First-principles data

| compound | space group | system | theory | remark | result |
|---|---|---|---|---|---|
| C1 N1 V1 W1 | P3m1 | under uniaxial strain of +1.6% in the [11$\bar{2}$0] direction | r²SCAN | - | average strain perpendicular to the loading direction -0.325 % |
| Zn3SSeTe | Imm2 | - | DFT-LDA | - | cell volume per atom 22.4 Å³ per atom |
| MgZn2Se2Te | Cm | - | sX-LDA | - | calculated E$_g$ 2.16 eV |
| K1 Na2 Rb1 S1 Se1 | Imm2 | - | SevenNet-0 (machine-learned potential) | - | S-wave velocity of the polycrystalline material 1.911 km/s; Debye temperature from elastic constants 205.3 K |
| Au2 Ba1 | P6/mmm | - | r²SCAN | doubtful | Fermi velocity averaged over the Fermi surface 6.617 10⁵ m/s |
| Fe1 Si1 Y1 | P4/nmm | - | PET-OMat-S (machine-learned potential) | without LO-TO splitting | ω$_{max}$(Γ) 376 cm⁻¹ |
| Ge1 Pb3 Se4 | P4/mmm | - | HISS | - | cell volume per atom 27.6 Å³ per atom |
| H4 Na1 Po4 Rb3 | Imm2 | - | GGA-PBEsol | - | density 5.053 g/cm3; mean nearest-neighbour (NN) spacing 2.312 angstrom; unit-cell parameter a 5.884 angstrom; b-axis lattice constant 12.77 angstrom; c lattice constant 9.793 angstrom; average distance from the Na site to its 4 nearest neighbors 3.015 angstrom |
| Au1 Co1 In4 | P4/mmm | - | PET-OMat-S (machine-learned potential) | - | arithmetic mean of the Voigt and Reuss shear moduli 22.01 GPa; VRH Young's modulus 60.04 GPa; C11 100.6 GPa; C12 61.16 GPa; C13 58.04 GPa; C33 105.2 GPa |
| TiNi5 | Cmmm | - | r2SCAN+rVV10 | - | cell volume per atom 11.0 Å³ per atom |
| Cu3AuSb8 | C2/m | - | GGA-PBEsol | - | E$_{form}$ 0.02 eV per atom |
| Ca1 Ni1 Rh1 Si2 | I$\bar{4}$m2 | - | HSE | - | lowest optical phonon frequency at Γ (imaginary shown as negative) 173.2 cm⁻¹ |
| Cr1 Ti4 | I4/m | biaxially strained by -3% in the (001) plane | BLYP | - | cell volume per atom 15.9 Å³ per atom |
| H4 I3 N1 Sn1 | R3 | - | GGA-PBEsol | - | lowest optical phonon frequency at Γ (imaginary shown as negative) 37.50 cm⁻¹; direction-averaged optical dielectric constant 6.379 |
| Ge1 O5 Sr3 | P$\bar{4}$3m | - | SevenNet-l3i5 (machine-learned potential) | - | cell volume per atom 17.0 Å³ per atom |
| As2 Ba1 Sb1 | C2/m | - | r²SCAN | - | E$_{form}$ -0.72 eV per atom |
| Au4 Bi1 Cd2 Sb2 Sn3 | I$\bar{4}$2m | - | GGA-PBEsol | - | cell volume per atom 24.6 Å³ per atom |
| dipotassium ditelluride | Pbam | keeping the RbTe lattice | r²SCAN | doubtful | low-frequency dielectric constant 10.7 |
| half-Heusler ZrPdGe | F-43m | - | PET-OMAD-S (machine-learned potential) | - | longitudinal wave velocity of the polycrystalline aggregate 4.875 km/s; S-wave velocity of the polycrystalline material 2.378 km/s; Debye temperature from elastic constants 298.9 K |
| Al1 Pt2 Sc3 | Immm | - | vdW-DF3-opt1 | - | E$_{form}$ -1.05 eV per atom |
| Rh1 V1 | P2/m | - | HISS | - | calculated E$_g$ 0.00 eV |
| HfZr3Ge4 | Cm | - | TM | doubtful: it includes the strain energy of another functional's geometry | enthalpy of mixing ΔH$_{mix}$ from the Cmcm end members ZrGe and HfGe 0.500 meV atom⁻¹ |
| Ag1 Cu1 Hf4 | P4/mmm | - | r²SCAN | - | cell volume per atom 19.5 Å³ per atom |
| As2 Cs1 H4 Rb1 | Pm | - | r2SCAN+rVV10 | - | E$_{form}$ -0.31 eV per atom |
| LuNi2Si2 | I4/mmm | +2% uniaxial strain along [100], other dimensions held | r²SCAN | - | electronic density of states near the Fermi level (within about 0.2 eV) 0.569 states/eV per atom; total energy per atom referenced to zero strain 4.280 meV atom⁻¹; uniaxial stress (tension positive) 4.850 GPa |
| K2Cd2OSe2 | C2/m | +3% biaxial strain in the (010) plane | DFT-LDA | without LO-TO splitting | ω$_{max}$(Γ) 550 cm⁻¹ |
| Ga2 In1 N2 Sb1 | Cm | - | N12-SX | - | calculated E$_g$ 0.00 eV |
| Zn3Al | C2/m | -2% biaxial strain in the (010) plane | optB88-vdW | doubtful: the k-mesh, or the interpolation on it, may be too coarse | cell volume per atom 15.1 Å³ per atom |
| Mo2 Nb1 Ta2 W1 | Cmmm | - | r2SCAN+SOC | - | cell volume per atom 16.7 Å³ per atom |
| MgHg2Cd2S5 | Imm2 | - | PET-OMAD-S (machine-learned potential) | - | incompressibility 58 GPa |
| Bi2 O1 S2 | Ibam | +1.5% [100]/[001] shear strain | r²SCAN | - | total energy per atom referenced to zero strain -0.226 meV atom⁻¹; shear component of the stress tensor -0.032 GPa |
| Y3AlSb4 | R3m | - | HISS | - | calculated E$_g$ 1.74 eV |